Relaxed structures from a DFT study of Ge on Al's site at the perfect basal screw dislocation in AlN (P63mc)

They can include metastable forms and reference structures, such as a clean host or a free molecule. Learned potentials proposed many of the starting structures, and made any amorphous part.

The defect in the dipole's cell (Al287GeN288, charge +1), relaxed in r2SCAN:
576
Lattice="16.2484 -14.9327 1.5532 16.1962 14.9327 -1.5536 0 0 12.4276" pbc="T T T"
N 22.73 7.172 -0.653
Al 10.132 7.762 -0.597
Al 20.932 7.771 -0.479
N 20.942 9.666 -0.457
N 20.935 4.701 -0.372
Al 11.943 5.284 -0.385
N 11.93 7.181 -0.438
N 17.331 7.18 -0.367
Al 15.536 7.766 -0.36
N 15.539 9.661 -0.361
Al 11.938 10.236 -0.449
Al 17.333 10.253 -0.357
N 15.54 4.69 -0.28
Al 17.33 5.285 -0.293
N 17.329 12.149 -0.288
Al 15.538 12.734 -0.262
N 11.928 2.195 -0.162
Al 20.9 2.804 -0.223
N 17.319 2.198 -0.121
Al 15.529 2.792 -0.132
N 15.557 -0.295 0.119
Al 17.34 0.3 0.094
N 20.942 -0.303 0.179
Al 11.958 0.294 0.16
Al 22.7 0.313 0.249
N 3.774 2.201 0.182
Al 29.077 2.796 0.209
N 17.348 -2.783 0.289
Al 15.556 -2.192 0.266
N 25.434 2.169 0.307
N 11.962 -2.794 0.359
Al 20.949 -2.205 0.382
N 10.2 -0.303 0.352
Al 10.177 -2.187 0.504
Al 7.442 2.793 0.518
N 10.163 -5.268 0.625
Al 22.753 -4.678 0.624
N 22.742 -2.775 0.593
N 7.439 4.689 0.581
Al 25.433 5.283 0.631
N 26.386 -5.269 0.933
Al 6.537 -4.668 0.931
N 9.214 7.176 0.94
Al 23.641 7.772 0.874
N 6.526 -2.771 0.961
N 23.663 4.68 0.977
Al 9.225 5.275 0.953
Al 26.403 -2.21 1.058
Al 23.636 2.795 1.059
N 20.027 7.184 1.091
Al 12.84 7.763 1.124
N 12.844 9.657 1.111
Al 20.03 10.254 1.114
N 28.189 -2.801 1.199
Al 4.734 -2.197 1.172
N 26.423 -0.318 1.204
N 9.178 2.191 1.236
N 12.849 4.69 1.195
Al 20.021 5.293 1.181
N 14.635 7.177 1.194
Al 18.23 7.771 1.178
N 18.235 9.665 1.188
Al 14.638 10.245 1.194
Al 6.482 0.328 1.303
N 18.233 4.695 1.268
Al 14.64 5.281 1.258
N 14.637 12.142 1.274
Al 18.231 12.738 1.274
N 4.721 -0.3 1.373
N 31.781 -0.298 1.435
Al 28.184 0.275 1.399
N 14.627 2.197 1.439
N 19.997 2.198 1.37
Al 12.839 2.795 1.377
Al 18.213 2.797 1.41
Al 1.124 0.298 1.46
N 14.648 -12.742 1.667
Al 18.243 -12.136 1.697
N 12.873 -0.299 1.729
N 18.247 -0.296 1.673
Al 14.651 0.298 1.655
Al 20.026 0.306 1.684
N 28.152 2.183 1.722
N 18.254 -10.237 1.84
N 14.657 -2.787 1.836
Al 18.249 -2.195 1.835
Al 4.683 2.808 1.778
N 12.869 -10.25 1.915
Al 14.67 -9.65 1.854
Al 20.047 -9.64 1.928
N 14.653 -7.759 1.916
Al 18.251 -7.163 1.931
N 18.253 -5.268 1.921
Al 14.657 -4.68 1.917
N 20.041 -2.785 1.935
Al 12.866 -2.193 1.884
N 23.728 -0.292 1.943
Al 9.223 0.28 1.899
N 6.436 2.18 1.938
Al 26.391 2.795 1.913
N 20.045 -7.747 2.016
Al 12.863 -7.163 1.991
N 12.863 -5.276 2
Al 20.048 -4.683 1.994
N 9.239 -2.774 2.102
N 26.38 4.676 2.11
Al 6.504 5.272 2.124
N 9.244 -7.767 2.167
Al 23.668 -7.17 2.235
N 23.675 -5.265 2.201
Al 9.249 -4.67 2.196
Al 23.675 -2.197 2.157
N 7.457 -5.265 2.46
Al 25.469 -4.685 2.471
Al 7.456 -2.183 2.502
Al 22.722 5.277 2.545
N 22.73 7.171 2.452
Al 10.133 7.761 2.509
N 25.459 -2.78 2.563
N 10.156 4.687 2.554
Al 20.933 7.77 2.628
N 20.942 9.666 2.649
N 3.825 -2.783 2.725
N 7.502 -0.29 2.711
N 22.657 2.176 2.719
N 20.932 4.703 2.734
Al 11.943 5.283 2.722
N 11.93 7.18 2.669
N 17.331 7.18 2.739
Al 15.535 7.766 2.747
N 15.539 9.661 2.746
Al 11.937 10.236 2.657
Al 29.095 -2.207 2.782
Al 25.445 0.251 2.771
Al 10.152 2.801 2.778
N 15.54 4.69 2.827
Al 17.33 5.285 2.814
Al 17.333 10.253 2.75
N 17.329 12.149 2.819
Al 15.538 12.734 2.844
N 29.098 -0.308 2.934
N 11.928 2.194 2.945
Al 20.896 2.806 2.882
N 2.027 -0.296 2.987
Al 3.81 0.311 2.975
Al 30.879 0.289 3.008
N 17.317 2.198 2.987
Al 15.528 2.792 2.976
N 17.342 -12.736 3.226
Al 15.559 -12.145 3.243
N 15.556 -0.295 3.226
Al 17.34 0.3 3.201
N 20.943 -0.304 3.285
Al 11.958 0.294 3.267
N 3.774 2.201 3.289
Al 29.067 2.788 3.295
N 15.561 -10.248 3.39
Al 17.355 -9.648 3.402
N 17.348 -2.784 3.396
Al 15.556 -2.192 3.373
Al 22.701 0.317 3.353
N 25.394 2.178 3.418
N 20.954 -10.226 3.481
Al 11.973 -9.646 3.502
N 11.953 -7.757 3.549
N 17.349 -7.754 3.476
Al 15.557 -7.164 3.471
N 15.556 -5.272 3.471
Al 17.351 -4.679 3.465
N 11.962 -2.796 3.466
Al 20.95 -2.204 3.488
N 10.2 -0.304 3.459
Al 20.956 -7.166 3.587
N 20.961 -5.267 3.565
Al 11.96 -4.685 3.562
Al 10.177 -2.187 3.611
Al 7.442 2.793 3.625
Al 10.16 -7.163 3.711
N 10.162 -5.271 3.731
Al 22.754 -4.677 3.729
N 22.743 -2.774 3.698
N 7.439 4.689 3.688
Al 25.445 5.275 3.718
N 22.751 -7.76 3.763
N 26.386 -5.271 4.039
Al 6.537 -4.668 4.039
N 9.214 7.175 4.047
Al 23.643 7.769 3.981
N 6.525 -2.771 4.067
Al 23.655 2.789 4.143
N 23.662 4.682 4.082
Al 9.225 5.274 4.06
Al 26.402 -2.206 4.161
N 20.026 7.185 4.198
Al 12.84 7.763 4.23
N 12.844 9.656 4.218
Al 20.03 10.254 4.221
N 28.187 -2.802 4.306
Al 4.734 -2.197 4.279
N 26.424 -0.315 4.312
N 9.178 2.191 4.343
N 12.849 4.69 4.302
Al 20.02 5.293 4.288
N 14.635 7.177 4.301
Al 18.23 7.771 4.285
N 18.235 9.665 4.295
Al 14.638 10.245 4.3
Al 6.482 0.328 4.411
N 18.232 4.695 4.375
Al 14.64 5.281 4.365
N 14.637 12.142 4.381
Al 18.231 12.738 4.381
N 4.721 -0.3 4.48
N 31.782 -0.299 4.543
Al 28.184 0.279 4.503
N 14.627 2.197 4.546
N 19.995 2.198 4.475
Al 12.839 2.795 4.484
Al 18.212 2.797 4.516
Al 1.124 0.298 4.567
N 14.652 -12.742 4.777
Al 18.243 -12.136 4.805
N 12.873 -0.3 4.836
N 18.247 -0.297 4.78
Al 14.651 0.297 4.762
Al 20.026 0.306 4.79
N 28.144 2.183 4.827
N 18.254 -10.238 4.948
N 14.657 -2.788 4.943
Al 18.249 -2.196 4.941
Al 4.682 2.808 4.886
N 12.872 -10.251 5.024
Al 14.666 -9.653 4.961
Al 20.047 -9.64 5.035
N 14.654 -7.759 5.023
Al 18.251 -7.163 5.038
N 18.253 -5.268 5.027
Al 14.657 -4.681 5.024
N 20.041 -2.785 5.041
Al 12.866 -2.194 4.991
Al 9.223 0.279 5.006
N 6.436 2.18 5.045
Al 26.371 2.79 4.994
N 20.045 -7.747 5.123
Al 12.863 -7.165 5.097
N 12.863 -5.276 5.108
Al 20.048 -4.683 5.101
N 23.726 -0.298 5.052
N 9.239 -2.776 5.209
N 26.377 4.675 5.219
Al 6.504 5.273 5.231
N 9.242 -7.763 5.277
Al 23.667 -7.17 5.341
N 23.675 -5.265 5.308
Al 9.249 -4.673 5.302
Al 23.675 -2.198 5.263
N 7.456 -5.265 5.567
Al 25.469 -4.685 5.576
Al 7.456 -2.184 5.609
Al 22.724 5.275 5.645
N 22.729 7.171 5.559
Al 10.133 7.762 5.616
N 25.459 -2.781 5.668
N 10.156 4.688 5.66
Al 20.933 7.77 5.734
N 3.825 -2.784 5.832
N 7.503 -0.291 5.818
N 22.655 2.173 5.82
N 20.932 4.702 5.841
Al 11.944 5.284 5.829
N 11.93 7.181 5.776
N 17.331 7.18 5.847
N 20.941 9.666 5.756
Al 11.937 10.235 5.763
Al 29.095 -2.207 5.886
Al 25.443 0.255 5.869
Al 10.153 2.801 5.885
N 15.54 4.69 5.934
Al 17.33 5.285 5.922
Al 15.536 7.766 5.854
N 15.539 9.661 5.853
Al 17.333 10.252 5.857
N 17.329 12.149 5.926
Al 15.538 12.734 5.95
N 29.098 -0.307 6.04
Al 20.898 2.806 5.985
N 2.027 -0.296 6.095
Al 3.81 0.311 6.082
Al 30.879 0.289 6.113
N 11.928 2.194 6.052
N 17.317 2.198 6.094
Al 15.528 2.792 6.083
N 17.342 -12.736 6.334
Al 15.558 -12.144 6.349
N 15.556 -0.295 6.333
Al 17.34 0.3 6.307
N 20.942 -0.305 6.392
Al 11.958 0.293 6.374
N 3.773 2.201 6.397
Al 29.062 2.788 6.39
N 15.561 -10.248 6.498
Al 17.355 -9.648 6.509
N 17.348 -2.784 6.503
Al 15.556 -2.193 6.48
Al 22.699 0.319 6.455
N 25.393 2.179 6.544
N 20.955 -10.226 6.588
Al 11.969 -9.652 6.605
N 17.349 -7.754 6.583
Al 15.557 -7.165 6.577
N 15.557 -5.272 6.579
Al 17.351 -4.68 6.572
N 11.962 -2.796 6.573
Al 20.95 -2.204 6.594
N 10.2 -0.305 6.566
N 11.952 -7.759 6.656
Al 20.956 -7.166 6.694
N 20.961 -5.267 6.672
Al 11.96 -4.686 6.669
Al 10.177 -2.189 6.718
Al 7.442 2.793 6.732
Al 10.158 -7.165 6.815
N 10.162 -5.271 6.839
Al 22.754 -4.678 6.836
N 22.743 -2.775 6.805
N 7.439 4.689 6.795
Al 25.444 5.276 6.814
N 22.751 -7.759 6.87
N 26.386 -5.27 7.146
Al 6.537 -4.669 7.145
Al 23.643 7.769 7.086
N 6.525 -2.772 7.174
Al 23.65 2.793 7.235
N 23.661 4.684 7.188
Al 9.225 5.275 7.167
N 9.214 7.176 7.154
Al 26.402 -2.211 7.261
N 20.027 7.184 7.305
Al 12.84 7.763 7.337
N 12.843 9.658 7.325
Al 20.03 10.254 7.327
N 28.188 -2.802 7.411
Al 4.735 -2.197 7.386
N 26.427 -0.319 7.412
N 12.849 4.69 7.409
Al 20.021 5.292 7.394
N 14.635 7.178 7.408
Al 18.23 7.77 7.392
N 18.235 9.665 7.402
Al 14.638 10.245 7.407
Al 6.482 0.328 7.517
N 9.178 2.191 7.45
N 18.233 4.694 7.482
Al 14.64 5.281 7.472
N 14.637 12.143 7.487
Al 18.231 12.738 7.487
N 4.721 -0.301 7.587
N 31.782 -0.299 7.649
Al 28.185 0.276 7.605
N 19.999 2.197 7.583
Al 12.839 2.795 7.591
Al 18.214 2.796 7.623
Al 1.124 0.298 7.673
N 14.627 2.197 7.653
N 14.649 -12.742 7.884
Al 18.242 -12.136 7.912
N 12.873 -0.3 7.943
N 18.247 -0.297 7.887
Al 14.651 0.297 7.869
Al 20.026 0.305 7.896
N 28.143 2.183 7.935
N 14.657 -2.788 8.05
Al 18.249 -2.196 8.048
Al 4.683 2.808 7.992
N 12.87 -10.252 8.132
N 18.254 -10.238 8.055
Al 14.665 -9.654 8.066
Al 20.047 -9.641 8.142
N 14.654 -7.76 8.13
Al 18.251 -7.163 8.145
N 18.253 -5.268 8.135
Al 14.657 -4.681 8.131
N 20.041 -2.786 8.148
Al 12.866 -2.194 8.098
Al 9.223 0.279 8.112
Al 26.379 2.801 8.076
N 20.045 -7.747 8.23
Al 12.863 -7.165 8.201
N 12.863 -5.276 8.215
Al 20.048 -4.683 8.207
N 23.73 -0.3 8.164
N 6.436 2.18 8.152
N 9.239 -2.776 8.316
N 26.375 4.677 8.324
Al 6.504 5.273 8.337
N 9.242 -7.762 8.386
Al 23.668 -7.17 8.448
N 23.675 -5.264 8.415
Al 9.248 -4.673 8.408
Al 23.673 -2.203 8.37
N 7.456 -5.265 8.674
Al 25.469 -4.686 8.683
Al 7.456 -2.184 8.716
Al 22.721 5.276 8.75
N 22.731 7.17 8.667
Al 10.133 7.763 8.723
N 25.46 -2.779 8.774
N 10.156 4.688 8.767
Al 20.933 7.77 8.841
N 3.826 -2.784 8.939
N 7.503 -0.291 8.925
N 22.668 2.172 8.932
N 20.933 4.7 8.948
Al 11.943 5.284 8.936
N 11.93 7.181 8.883
N 20.942 9.666 8.864
Al 11.938 10.236 8.871
Al 29.095 -2.211 8.99
Al 25.446 0.219 8.963
Al 10.153 2.801 8.992
N 15.541 4.69 9.041
Al 17.331 5.285 9.029
N 17.331 7.18 8.954
Al 15.536 7.766 8.961
N 15.539 9.662 8.96
Al 17.333 10.252 8.964
N 17.329 12.149 9.033
N 29.098 -0.308 9.145
Al 20.902 2.803 9.091
Al 15.538 12.733 9.057
N 2.027 -0.296 9.201
Al 3.81 0.31 9.188
Al 30.881 0.285 9.22
N 11.928 2.194 9.159
N 17.319 2.198 9.201
Al 15.529 2.792 9.19
N 17.34 -12.737 9.442
N 15.557 -0.295 9.44
Al 17.34 0.3 9.414
Al 15.556 -12.146 9.453
N 20.943 -0.305 9.499
Al 11.958 0.294 9.48
N 3.773 2.201 9.503
Al 29.069 2.795 9.479
N 15.56 -10.249 9.605
Al 17.355 -9.649 9.615
N 17.348 -2.784 9.61
Al 15.556 -2.192 9.587
Al 22.701 0.312 9.567
N 20.955 -10.226 9.695
Al 11.968 -9.647 9.707
N 17.348 -7.754 9.69
Al 15.556 -7.165 9.683
N 15.556 -5.272 9.686
Al 17.351 -4.679 9.679
N 11.962 -2.796 9.68
Al 20.949 -2.205 9.701
N 10.2 -0.304 9.673
N 25.398 2.205 9.67
N 11.953 -7.758 9.764
Al 20.956 -7.167 9.801
N 20.96 -5.268 9.779
Al 11.959 -4.685 9.775
Al 10.177 -2.188 9.824
Al 7.442 2.793 9.839
Al 10.159 -7.163 9.92
N 10.162 -5.271 9.947
Al 22.753 -4.679 9.943
N 22.742 -2.777 9.912
N 7.439 4.689 9.902
Al 25.432 5.282 9.901
N 22.751 -7.759 9.977
Al 23.641 7.77 10.195
N 26.386 -5.268 10.253
Al 6.537 -4.669 10.252
N 6.526 -2.772 10.282
N 23.662 4.685 10.298
Al 9.225 5.275 10.274
N 9.214 7.176 10.261
Al 26.401 -2.216 10.371
Al 23.622 2.799 10.369
N 20.027 7.183 10.412
Al 12.84 7.763 10.444
N 12.844 9.658 10.432
Al 20.03 10.254 10.434
N 28.189 -2.799 10.519
Al 4.735 -2.197 10.493
N 26.421 -0.318 10.516
N 12.849 4.691 10.516
Al 20.022 5.291 10.501
N 14.635 7.178 10.515
Al 18.23 7.77 10.499
N 18.235 9.665 10.509
Al 14.638 10.245 10.515
Al 6.482 0.328 10.624
N 9.178 2.191 10.557
N 18.234 4.694 10.59
Al 14.64 5.281 10.579
N 14.638 12.143 10.595
Al 18.231 12.738 10.595
N 4.721 -0.3 10.694
Al 28.185 0.243 10.71
N 20.003 2.197 10.69
Al 12.839 2.796 10.698
Al 18.216 2.796 10.73
N 31.781 -0.299 10.756
Al 1.125 0.298 10.78
N 14.627 2.197 10.76
N 14.644 -12.744 10.995
Al 18.243 -12.136 11.018
N 12.873 -0.299 11.05
N 18.247 -0.296 10.994
Al 14.651 0.298 10.975
Al 20.026 0.305 11.004
N 28.135 2.184 11.05
Al 4.683 2.809 11.099
N 12.869 -10.254 11.237
N 18.254 -10.238 11.161
Al 14.669 -9.652 11.172
Al 20.047 -9.64 11.248
N 14.652 -7.759 11.237
N 18.253 -5.268 11.241
Al 14.657 -4.68 11.238
N 14.657 -2.787 11.157
Al 12.866 -2.193 11.204
Al 18.249 -2.195 11.155
Al 9.223 0.279 11.219
Ge 26.368 2.788 11.207
N 20.045 -7.747 11.337
Al 12.862 -7.162 11.306
Al 18.251 -7.163 11.251
N 12.863 -5.275 11.323
Al 20.048 -4.683 11.315
N 20.041 -2.785 11.256
N 23.725 -0.301 11.27
N 6.436 2.18 11.258
N 9.239 -2.775 11.423
N 26.38 4.664 11.42
Al 6.504 5.273 11.444
N 9.244 -7.766 11.496
N 23.675 -5.264 11.522
Al 9.248 -4.67 11.514
Al 23.671 -2.203 11.477
Al 23.668 -7.17 11.555
N 7.457 -5.266 11.781
Al 25.469 -4.685 11.792
Al 7.456 -2.183 11.823
N 25.459 -2.777 11.883
N 10.156 4.688 11.874
Al 22.722 5.28 11.862
N 3.825 -2.783 12.046
N 7.502 -0.29 12.031
N 22.669 2.177 12.049
Al 29.096 -2.21 12.103
Al 25.44 0.212 12.083
Al 10.153 2.801 12.099
N 2.027 -0.296 12.308
N 29.096 -0.304 12.252
Al 3.81 0.311 12.295
Al 30.881 0.286 12.327
N 17.34 -12.736 12.547
Al 15.558 -12.143 12.561
N 15.56 -10.247 12.711
Al 17.356 -9.648 12.722
N 20.955 -10.226 12.802
Al 11.996 -9.639 12.813
N 17.348 -7.754 12.797
Al 15.557 -7.164 12.791
N 15.556 -5.271 12.792
Al 17.351 -4.679 12.786
N 11.948 -7.761 12.87
Al 20.956 -7.166 12.908
N 20.961 -5.267 12.886
Al 11.96 -4.682 12.882
Al 10.157 -7.155 13.029
N 22.751 -7.759 13.083
